formula & functional & remark & log10 of the forward rate constant in s⁻¹ (200 °C) & log10 of the forward rate constant in s⁻¹ (300 °C) & log10 of the forward rate constant in s⁻¹ (400 °C) & log10 of the backward rate constant in s⁻¹ (300 °C, per site at unit coverages) \\
\hline
the reaction CH3CH(CH3)O* → CH3C(CH3)O* + H* on Ru(0001) & harmonic transition-state theory on r²SCAN+rVV10//rev-vdW-DF2 & the same calculation in rev-vdW-DF2 missed its lab check on barriers & 6.2 & 7.4 & 8.3 & 7.0 \\